Task: estimate the HSE result for the (110) surface of Pd3Zn2O8 (space group C2/m) (10.0 Å film).
Answer: mean NN distance 1.940 Å, vertical distance between the film's topmost and bottommost nuclei 9.267 Å and closest atom–atom distance 1.861 Å